Simulation summary

At the DFT-r2SCAN level, PbAl2ZrO6 (11-20) (No. 164) (3.4 Å film) shows a surface formation energy of 0.43 J/m2. According to DFT-r2SCAN, substitutional nitrogen on the oxygen site (next to 2 Hf and 1 Mn) in HfMnO4 (No. 13) (1 in 16) (remark: not the ground state) has a net μ_spin per cell of 11 Bohr magnetons and a maximum local spin moment of 2.577 Bohr magnetons. According to DFT-PBEsol, a neutral palladium antisite on the indium site (4-fold site) in Ba2Pd4ZnIn3 (No. 21) (30-atom cell) has a DOS near EF (about ±0.4 eV) of 0.479 states/eV per atom. At the SOGGA level, the neutral titanium vacancy (15-fold site) in Ti5CuSb2 (No. 15) (32-atom cell) shows a DOS near EF (about ±0.4 eV) of 1.193 states/eV per atom. According to DFT-r2SCAN, CuAu3Ag6 (No. 5) has a formation enthalpy of -0.03 eV atom⁻¹. According to optB88-vdW, substitutional indium on the gallium site (site 3 of 4) in Ga4Al3AsSb6 (No. 8) (1 in 12) (remark: doubtful: it includes the strain energy of another functional's geometry) has a substitution energy of 0.21 eV. At the DFT-r2SCAN level, substitutional manganese on the cobalt site (site 1 of 3) in Co3NiCu4 (No. 156) (16.7% Mn) shows a lattice parameter a of 2.506 Å, a c lattice constant of 16.73 Å, a mean distance between the dopant and its 12 nearest neighbours of 2.534 Å and a change in average atomic volume of 1.788 %. According to DFT-r2SCAN, SnSi3C (010) (No. 44) (3.8 Å film) has a surface formation energy of 1.12 J/m2. At the HSE03 level, Cs2PtF6 (cesium hexafluoroplatinate(IV)) (No. 164) shows a theoretical min. direct gap of 4.675 eV. According to DFT-PBEsol, Sn3Si6C (010) (No. 44) (3.9 Å film) (remark: doubtful: the gap is so narrow that the bands may be crossed or inverted) has a theoretical energy gap of 0.07 eV. According to SCAN+rVV10, K2NbCl2Br4 (110) (No. 12) (11.7 Å film) (remark: doubtful: it includes the strain energy of another functional's geometry) has a surface formation energy of 0.14 J/m2. According to DFT-PBEsol, substitutional gold on the cobalt site in Co2CuSi2 (No. 127) (1 in 12) has a substitution energy of 2.63 eV.